[DFT-r2SCAN] La2AuGe (P4/mmm), (110) surface, 7.7 Å film: WF = 3.39 eV
[vdW-DF2] MgScZr2, (110) slab, ≈9-Å-thick layer: WF = 3.01 eV
[DFT-PBEsol] AgCu3, (110) film, about 8 Å thick ({100} on the underlying cubic axes), with In for the outermost Ag: WF = 4.53 eV
[SCAN] NbWGe4 (C2/m), (110) surface, 12.4 Å film: WF = 4.91 eV
[WC] (11-20)-oriented Ba2NiGe surface (R3m), 6.4 Å thick: WF = 1.56 eV
[HLE16] HgGaTeI, neutral gallium-on-tellurium antisite defect in a sheet, cell size N_atoms = 36 (remark: doubtful): WF = 5.97 eV
[DFT-HSE06] Sr2Pd2Bi3 (C2/m), (100) surface, 15.9 Å film: WF = 3.09 eV
[DFT-HSE06] (110)-oriented Hf2CrIn surface (P4/mmm), 11.5 Å thick (remark: doubtful): WF = 4.36 eV
[DFT-PBEsol] (11-20)-oriented Zr2Ti2CN3 surface (R3m), 4.7 Å thick: WF = 3.27 eV
[DFT-PBEsol] TiPt2Al, (110) slab, ~8 Å thick, outermost Al replaced by In: WF = 4.46 eV
[MGGAC] (001)-oriented TiTaGe surface (I4/mmm), 7.1 Å thick: WF = 3.69 eV
[DFT-HSE06] (110)-oriented ZrRhCuIn surface (F-43m), 6.8 Å thick: WF = 3.97 eV
[DFT-PBEsol] (100)-oriented LaNi2Si2 surface (P4/nmm), 8.1 Å thick: WF = 3.86 eV
[DFT-PBEsol] (100)-oriented V7Ge surface (I4/mmm), 8.4 Å thick: WF = 4.65 eV
[DFT-PBEsol] TaRuRhGe, (100) slab, ≈8-Å-thick layer: WF = 4.64 eV
[WC] (101)-oriented MoRh3Zn2 surface (P4/mmm), 5.4 Å thick: WF = 4.30 eV
[DFT-HSE06] (110)-oriented MgSc2Ir surface (Fm-3m), 9.4 Å thick: WF = 4.01 eV
[r2SCAN+SOC] Ca3ZnAl3Sn2 (P-62m), (10-10) surface, 6.3 Å film: WF = 3.45 eV
[r2SCAN+SOC] (110)-oriented TiPt2Cu surface (P4/mmm), 4.6 Å thick: WF = 4.75 eV
[DFT-r2SCAN] (110)-oriented ZrTiPdIn surface (P4mm), 8.5 Å thick: WF = 4.01 eV
[DFT (LDA)] ScAgAs2, (101) slab, thickness ≈ 11 Å, indices referred to the ordered cell, Li substituted for the outermost Ag: WF = 3.39 eV
[DFT-r2SCAN] (0001)-oriented CrRh3 surface (P6_3/mmc), 4.2 Å thick (remark: doubtful): WF = 4.95 eV
[DFT-r2SCAN] (10-11)-oriented hexagonal TiB2 surface, 8.1 Å thick: WF = 4.58 eV [observed: TiB2 (P6/mmm): work function 4.1 eV (298 K)]
[DFT (LDA)] (100)-oriented TiCo surface (Pnma), 13.0 Å thick: WF = 3.65 eV